Calculated properties

When HgSiN2 (P3m1) (at 7.5 GPa) is calculated with PBE, the change in cell volume is -4.819 %.

We ran r²SCAN on MoRu (P6̄m2) and found that its DOS near EF (about ±0.2 eV) is 0.854 states/eV per atom and its avg. Fermi velocity vF is 5.260 10⁵ m/s.

When InAl3P4 (Pm) (at 0.5 GPa) is calculated with GFN1-xTB (tight binding), the V/N is 22.5 Å³ per atom.

We ran PET-OMat-S (machine-learned potential) on Cd3Mg4S4Se3 (R3m) (-1.2% biaxial strain in the (11-20) plane) and found that its V/N is 25.7 Å³ per atom.

When Ba₂Ca₂MgO₈Pd₃ (P4/mmm) is calculated with PBEsol, the crystal density is 5.504 g/cm3, the average nearest-neighbour interatomic distance is 2.129 Å, the a-axis length is 3.954 Å, the cell parameter along the c axis is 15.95 Å and the average Mg-site bond length (2 nearest neighbors) is 1.845 Å.

We ran PBEsol on O₄ScTa (Cmmm) (-1% equibiaxial strain in (100)) and found that its distance from tantalum to the furthest atom in its first coordination sphere is 2.003 Å and its ε⊥ (normal to the (100) plane) is 0.367 %.

When CoMnNi₆ (P4/mmm) (-0.8% equibiaxial strain in (001)) is calculated with LDA, the DOS near EF (about ±0.2 eV) is 1.269 states/eV per atom, the spin polarization around the Fermi energy is -54.75 % and the highest spin moment of any atom is 3.134 μB.

When hexagonal La₂O₃ (-3% equibiaxial strain in (112̄0)) is calculated with HSE06, the computed Eg^dir is 5.429 eV. In experiments on La2O3 (C-form, Ia-3), the optical gap is 5.6 eV (film, onset of strong absorption, UV absorption edge).

When Co₂NiPtSi₈ (C2/m) is calculated with r²SCAN, the DOS near EF (about ±0.4 eV) is 0.185 states/eV per atom.

We ran MACE-MPA-0 (machine-learned potential) on CoMoRe₆ (P6̄m2) and found that its V/N is 14.6 Å³ per atom.

We ran PBEsol on CdMnTe₂ (P3̄m1) (ε_[0001] = -3%, uniaxial) and found that its net spin moment is 1.11 μB per atom.

We ran r²SCAN+rVV10 on GaSe (P6₃/mmc) and found that its computed E_gap is 0.00 eV. When GaSe (phase not stated) is measured, the band gap is 2.0 eV.

When Sc2Sn2O7 (Fd-3m) (at 3 GPa) is calculated with PBEsol, the a-axis length is 10.03 Å, the crystal density is 5.782 g/cm3, the average nearest-neighbour interatomic distance is 2.066 Å, the shortest bond length from O to its first coordination sphere is 2.026 Å, the distance from oxygen to the furthest atom in its first coordination sphere is 2.172 Å and the change in cell volume is -1.542 %.

We ran MEAM (force field) on MnCo4Ni3 (P-4m2) (+2% uniaxial strain along [001]) and found that its V/N is 11.2 Å³ per atom.

We ran vdW-DF-C09 on AlCr₂SnTi₄ (R3̄m) (at the lattice parameters of Ti₄Mo₂AlSn) (remark: doubtful) and found that its DOS near EF (about ±0.2 eV) is 0.545 states/eV per atom.

When AuCu₂Gd₃ (Fd3̄m) is calculated with PBE+U, the formation enthalpy is -0.27 eV per atom.